Computed values

Formula & Case & Theory & Remark & Result \\
\hline
splitting of AlH3(N(CH3)3)* into AlH3* and N(CH3)3* on the Al/Sc termination of Al3Sc(111) & - & RPBE//rev-vdW-DF2 & this method puts whole depositions too far uphill & reaction energy for separately adsorbed reactants and products 0.14 eV \\
splitting of CHCHC* into CHC* and CH* on the (111) face of rhodium with preadsorbed oxygen at 7.9 × 10¹⁴ cm⁻² & lateral cell area: 1.01 nm² & r²SCAN+rVV10//rev-vdW-DF2 & not checked against measurements; the layer rearranges into a higher form than its reference, and a lower one may exist; the search may have missed a lower arrangement of the layer; the slab's lower magnetic state isn't used & reaction energy for separately adsorbed reactants and products 0.37 eV \\
amorphous MgSiO3 & reaction Si-O + NH3 → Si-NH2 + H-O of one molecule with one Si-O bond, at one 1.61 Å bond picked as typical, with the attacked Si bonded to 4 O, and the leaving O to 1 Si and 3 Mg at angles of 82°, 99° and 113° to the bond & rev-vdW-DF2 on r²SCAN+rVV10 geometries & the same calculation in r2SCAN+rVV10 missed its lab check on reaction energies; a learned potential made the glass; other bonds change too; the search is unsure in glasses with a metal; the attacked bond doesn't fully break & product-state energy with the free molecule plus empty glass as the zero of energy (negative = more stable) 1.60 eV \\
the reaction SiHN(CH3)2* → SiN(CH3)2* + H* on Si-terminated Mo3Si(110) & - & rev-vdW-DF2 & not checked against measurements & reaction energy for separately adsorbed reactants and products 0.27 eV \\
O atom transfer from adsorbed MoOI3 to the Si-terminated (112) surface of tetragonal MoSi2, leaving MoI3* & - & optB88-vdW//rev-vdW-DF2 & this method puts whole depositions too far uphill & reaction energy for separately adsorbed reactants and products -0.80 eV \\
clean tungsten (110) surface & reaction SiMe(NMe2)3 → C7H20N3Si* + H* (by C-H scission; SiMe(NMe2)3 = tris(dimethylamino)(methyl)silane), slab cell with a surface area of 1.13 nm² & optB88-vdW//r²SCAN+rVV10 & not checked against measurements & ΔEr for forming the adsorbed products from the non-interacting reactants, with the surface annealed -2.27 eV \\
HCOOH(ads) → COOH(ads) + H(ads) on Ru(0001) at an O precoverage of 11.8 nm⁻² & lateral cell area: 1.02 nm² & r²SCAN+rVV10//rev-vdW-DF2 & not checked against measurements & reaction energy for separately adsorbed reactants and products 0.21 eV \\
H-covered Co(0001) (1 ML, fcc sites) & reaction BuSH → SBu* + H* (by S-H scission; BuSH = butanethiol), slab cell with a surface area of 0.84 nm² & r²SCAN+rVV10 & not checked against measurements & E(adsorbed products) − E(separated reactants) 0.17 eV \\
surface reaction SiCl4_ads → SiCl3_ads + Cl_ads on NiSi(111), Ni/Si termination & - & rev-vdW-DF2 & not checked against measurements & reaction energy for separately adsorbed reactants and products -1.53 eV \\
C2H4* → CH2CH* + H* on the Mo/N-terminated β-Mo2N(001) surface & - & r²SCAN+rVV10//rev-vdW-DF2 & not checked against measurements & reaction energy for separately adsorbed reactants and products 0.05 eV \\
the reaction NH2* → NH* + H* on Al-terminated RuAl(100) & - & rev-vdW-DF2 & not checked against measurements & reaction energy for separately adsorbed reactants and products 0.66 eV \\
the reaction Ta(NH)F* → Ta(NH)* + F* on N-terminated ε-TaN(10-11) & - & RPBE//rev-vdW-DF2 & this method puts whole depositions too far uphill & reaction energy for separately adsorbed reactants and products 0.49 eV \\
reaction Hhfac* → hfac* + H* on Al-terminated θ-CuAl2(001) & Hhfac: hexafluoroacetylacetone (enol), hfac: hexafluoroacetylacetonate & optB88-vdW//rev-vdW-DF2 & not checked against measurements; the surface itself rearranges & reaction energy for separately adsorbed reactants and products -0.76 eV \\
surface decomposition of SiH3I* to SiH3* + I* on the Si termination of TiSi2(111) in the C54 phase & - & RPBE//rev-vdW-DF2 & not checked against measurements; a pose with a barely broken bond is lower & reaction energy for separately adsorbed reactants and products -0.45 eV \\
the reaction SiH2Cl2* → SiHCl2* + H* on Mo(110) & - & r²SCAN+rVV10//rev-vdW-DF2 & not checked against measurements & reaction energy for separately adsorbed reactants and products -0.26 eV \\
H2_ads + Cl_ads -> HCl_ads + H_ads on RhAl(110) (mixed Al/Rh-terminated) & - & optB88-vdW//rev-vdW-DF2 & not checked against measurements & reaction energy for separately adsorbed reactants and products 1.00 eV \\
amorphous HfO2 with a surface OH concentration of 6.7 per nm² & reaction O-H* + AlCl3 → O-AlCl2* + HCl (first ligand exchange), lateral cell area of 1.19 nm² & HSE06-D3(BJ)//r²SCAN+rVV10 & not checked against measurements; one patch of a glass that a learned potential made & energy change on going from the separated reactants to the separated products -1.85 eV; best-site reaction energy including product desorption, from separated reactants to separated products (best of the sites found) -2.08 eV; energy of the adsorbed products relative to the separated reactants, before desorption -2.36 eV; energy of desorption of the gaseous product 0.52 eV \\
OH-terminated amorphous SiO2 (4.1 OH nm⁻²) & reaction [C3H8Si]H* + RuO4 → [C3H8Si]ORuO2(OH)* at a full inhibitor layer of (dimethylamino)trimethylsilane (bound by SiMe3(NMe2) + H* → SiC3H9* + C2H7N; 2.8 per nm²), slab cell with a surface area of 1.45 nm² & HSE06-D3(BJ)//r²SCAN+rVV10 & not checked against measurements; one patch of a glass that a learned potential made; the slab has a lower form & E(adsorbed products) − E(separated reactants) -1.50 eV \\
loss of one N atom from adsorbed CCN to the Ir(211) surface, leaving C2* and N* & - & RPBE//rev-vdW-DF2 & not checked against measurements & reaction energy for separately adsorbed reactants and products -0.75 eV \\
ZrSiO4 glass & reaction Zr-O + H2O → Zr-OH + H-O of one molecule with one Zr-O bond, for one representative 2.12 Å Zr–O bond, attacked Zr coordinated by 7 O, leaving O by 3 Zr, at 109° and 132° to the breaking bond & PBE0-D3(BJ) on r²SCAN+rVV10 geometries & the same calculation in r2SCAN+rVV10 missed its lab check on reaction energies; a learned potential made the glass; other bonds change too; the search is unsure in glasses with a metal; the attacked bond doesn't fully break; includes a lasting rearrangement of the glass & product-state energy with the free molecule plus empty glass as the zero of energy (negative = more stable) 0.19 eV \\
stepped Cl-covered Si(001)-(2×1) with SB steps of the rebonded type & reaction Si2H6(g) + Cl* → SiH3* + SiH3Cl(g) (exchange with a surface group; the two bonds swap partners) at a surface Si atom that is rebonded to a step, lateral cell area of 4.73 nm² & HSE06-D3(BJ)//r²SCAN+rVV10 & not checked against measurements; other bonds change too; the product isn't quite the equation's & energy change on going from the separated reactants to the separated products -0.37 eV; energy of the adsorbed products relative to the separated reactants, before desorption 1.29 eV \\
loss of one O atom from adsorbed CH3C(N)CH2O to the Cu(111) surface, leaving CH3C(CH2)N* and O* & - & RPBE//rev-vdW-DF2 & not checked against measurements & reaction energy for separately adsorbed reactants and products 0.70 eV \\
reaction Pt(CH3)(Cp)* → Pt(Cp)* + CH3* on Si-terminated PtSi(011) (axes b < a < c) & - & r²SCAN+rVV10//rev-vdW-DF2 & this method puts whole depositions too far uphill; the surface itself rearranges & reaction energy for separately adsorbed reactants and products -1.39 eV \\
hydroxylated (001) surface of anatase TiO2, bearing 4.7 terminal OH groups per square nanometre & reaction O-H* + SiCl4 → O-SiCl3* + HCl (first ligand exchange), lateral cell area of 1.28 nm² & RPBE//r²SCAN+rVV10 & not checked against measurements & energy change on going from the separated reactants to the separated products 0.05 eV; energy of the adsorbed products relative to the separated reactants, before desorption 0.01 eV; energy of desorption of the gaseous product 0.04 eV \\